Simulation summary

## TiAl4 (R-3m)
GGA-PBE results
calculated band gap: 0.00 eV

## BiSb3SeTe5, neutral Sb vacancy (site 2 of 3) in a sheet, 20-atom cell, from the pure elements
GGA-PBEsol results
remark: doubtful
defect formation energy: 1.68 eV

## InGaO3 (Cm), N on the O site (next to 1 Ga and 3 In), 16.7% N
GGA-PBE results
lattice constant a: 13.34 Å
lattice constant b: 3.272 Å
lattice constant c: 6.155 Å
mean distance from the doped site to its 4 nearest neighbours: 2.141 Å
change in volume per atom: 2.447 %

## Bi4SeTe5 (P2/m), 2D sheet, 2 layers
HSE06 results
calculated band gap: 0.83 eV

## CdI2-type magnesium bromide (P-3m1), Se on the Br site, under -0.5% of biaxial strain in the (0001) plane, 1 in 18
HSE06+D3(BJ) results
calculated widest gap near the Fermi level: 3.434 eV
calculated gap between filled and empty levels: 1.698 eV
net spin moment of the cell: 1 μB
largest spin moment on one atom: 0.495 μB
expt.: undoped MgBr2 (P-3m1): band gap 8.2 eV

## Ge2Si (C2/m), Mn substituting for Si (next to 4 Ge), 25% Mn
SCAN results
calculated gap between filled and empty levels: 0.000 eV

## PdNiGeSi (Pmn21), (100) surface, 8.4 Å film
GGA-PBE results
surface energy: 1.29 J/m²

## GaAl2P3 (P1), Ge on the Al site (site 2 of 4), 1 in 8
GGA-PBE results
lattice constant a: 3.904 Å
lattice constant b: 6.388 Å
lattice constant c: 10.28 Å
mean distance from the doped site to its 4 nearest neighbours: 2.436 Å
change in volume per atom: 0.527 %

## ZrTe2O8 (P-3m1)
PET-OMAD-S+D3(BJ) (machine-learned potential) results
volume: 17.4 Å³ per atom

## TiGeSb (P4/nmm), (100) face, 9.2 Å film
SevenNet-0 (machine-learned potential) results
surface energy: 0.96 J/m²

## InGa2SbBi2 (P3m1), neutral Bi-on-In antisite, 24-atom cell, from the pure elements
MACE-MPA-0 (machine-learned potential) results
defect formation energy: 0.83 eV

## Lu2S3 (lutetium sulfide) (R-3c), (0001) face, 12.0 Å film
GGA-PBEsol results
electron affinity: 4.98 eV

## CdHg2ZnS4 (Cm)
PBE+D4 results
calculated smallest direct gap: 0.293 eV

## AgInTe2 (silver indium telluride) (I-42d), (110) face, 4.6 Å film
PET-MAD-S 1.6 (machine-learned potential) results
surface energy: 0.25 J/m²

## VNbO4 (I-4m2)
RPBE results
net moment: 0.31 μB per atom

## rock-salt lead selenide (Fm-3m), (110) face, 6.4 Å film
RPBE results
calculated band gap: 0.00 eV
expt.: bulk PbSe (cubic, Fm-3m): band gap 0.28 eV (298 K)